Simulation summary

r²SCAN on HSE06 geometries gives a complex of an Al-for-La substitution and a Sr-for-La substitution (Al_La–Sr_La) in hexagonal La2O3 in No. 164 (charge 0, spin 1/2, about C1 symmetry, nucleus: Sr with 6 O at 2.39 to 2.81 Å, part of the defect, 5.46 Å from the atom with the most spin) (remark: a lower, rearranged state exists) a ⁸⁷Sr quadrupolar coupling constant CQ of 89.3 MHz and a site spin magnetisation (Voronoi-cell integration) of 0.000 electrons.